Computed values

At the RPBE on r2SCAN geometries level, Co impurity in Pd$_{2}$Si (space group P$\bar{6}$2m, hexagonal) (Δμ$_{i}$ ≤ 0 and vacancy E$_{f}$ ≥ 0 as the only bounds on the rich limits, no limits from other compounds) (remark: not checked against measurements; this route is in doubt) shows an equilibrium interstitial diffusion activation energy Q in the Pd-rich limit, measured from its lowest-energy site of 2.20 eV and an equilibrium interstitial diffusion activation energy Q in the Si-rich limit, measured from its lowest-energy site of 2.74 eV.
At the optB86b-vdW on r2SCAN geometries level, dissolved V in ZrN (space group Fm-3m) (rich limits set by the pure elements or spontaneous vacancies, ignoring other compounds) (remark: not checked against measurements) shows an equilibrium interstitial diffusion activation energy Q in the Zr-rich limit, measured from its lowest-energy site of 6.59 eV and an equilibrium interstitial diffusion activation energy Q in the N-rich limit, measured from its lowest-energy site of 9.40 eV.